Computed values

SrMg6Y (P4/mmm, #123) by HSE06 => volume 27.9 Å³ per atom